Computed values

interstitial hydrogen at the (103)/[010] symmetric tilt boundary in MoSi2 (C11b structure), solute at its minimum-energy site, area per solute 0.99 nm²; r2SCAN; solute-to-nearest-Si distance for the H solute 1.79 angstrom; solute-to-nearest-Mo distance for the H solute 1.83 angstrom; net atomic charge of the H solute (Bader) -0.62 e; volume of the Voronoi polyhedron around the H solute 7.6 Å³